Calculated properties

crystal, space group, theory, result
tetragonal SmAuSb2, P4/nmm, r2SCAN+rVV10, compression modulus 80 GPa
monoclinic Fe2Ni8Rh, C2/m, r2SCAN meta-GGA, electric field gradient V_zz at Fe 0.89 ×10²¹ V/m²; η of the EFG at Fe 0.88; electric field gradient V_zz at Rh -1.01 ×10²¹ V/m²; η of the EFG at Rh 0.37
orthorhombic Sc3Se2S, Immm, r2SCAN meta-GGA, R at λ = 450 nm 12 %; R at λ = 550 nm 48 %; R at λ = 633 nm 63 %; R at λ = 650 nm 64 %
hexagonal PbNi6Mn2Te3O18, P6_3/m, r2SCAN+U, "occupation n_2p per O atom 5.1; oxygen 2p band centre (filled states only, valence band top at zero) -3.37 eV"
monoclinic TaMo10, C2/m, r2SCAN meta-GGA, real part of the dielectric constant at a wavelength of 633 nm -0.95; imaginary relative permittivity (2nk) at 633 nm 31
tetragonal Sr5Mn5O13, P4/m, r2SCAN+U, average partial charge on strontium by Bader partitioning 1.61 e; average partial charge on manganese by Bader partitioning 1.79 e; average partial charge on oxygen by Bader partitioning -1.30 e
orthorhombic Cs2Ce2Se5, Cmce, HSE06 hybrid DFT, calculated E_gap 1.1 eV
tetragonal In2SnTe4, I-4, r2SCAN+rVV10, "occupation n_5s per In atom 1.1; indium 5s band centre (filled states only, valence band top at zero) -6.05 eV; occupation n_5p per In atom 1.8; occupation n_5s per Sn atom 1.9; tin 5s band centre (filled states only, valence band top at zero) -6.15 eV; occupation n_5p per Sn atom 1.8"
tetragonal Ba2Zn4Sn3Bi, P-4m2, r2SCAN meta-GGA, atomic volume 26 Å3/atom
tetragonal YAuGa3, I4mm, r2SCAN meta-GGA, R at λ = 450 nm 58 %; R at λ = 550 nm 62 %; R at λ = 633 nm 63 %; R at λ = 650 nm 63 %
orthorhombic AgAu5Al2, Immm, r2SCAN meta-GGA, absorptive part ε_2 of the interband dielectric function averaged from 800 to 2500 nm 36
tetragonal Au5InTe, P4/mmm, r2SCAN meta-GGA, "Drude plasma energy ħΩ_p 5.72 eV; root-mean-square Fermi velocity 8.47 ×10⁵ m/s; bulk resistivity × electron mean free path 14.0 ×10⁻¹⁶ Ω m²; ħω_p,min 5.68 eV; maximum plasma frequency 5.80 eV; ρλ product along the best axis 13.5 ×10⁻¹⁶ Ω m²"
CsNaCeCl6, P-31c, r2SCAN+rVV10, calculated E_gap 2.0 eV
tetragonal La5Ag3, P4/mmm, r2SCAN meta-GGA, atomic volume 31 Å3/atom
tetragonal Nb5Rh4Au, P4/mmm, r2SCAN meta-GGA, unscreened Drude plasma energy 5.98 eV; unscreened plasma energy (minimum over polarisation directions) 5.03 eV; first (lowest) plasmon energy 10.24 eV; plasmonic quality factor −ε_1/ε_2 at 633 nm 0.11; solar absorptance α_s (opaque) 33 %; luminous transmittance T_lum for a 10 nm thin film 15 %
monoclinic Ca8Au2Bi, C2/m, r2SCAN meta-GGA, occupation n_5d per Au atom 9.8; occupied Au 5d band centre relative to E_F -4.95 eV; occupation n_6s per Bi atom 1.9; occupied Bi 6s band centre relative to E_F -11.04 eV; occupation n_6p per Bi atom 4.9; occupied Bi 6p band centre relative to E_F -2.62 eV